TaCr4Al3 [P4/mmm] was studied in DFT (PBEsol) (remark: without LO-TO splitting), where its highest zone-center phonon equals 332 cm⁻¹.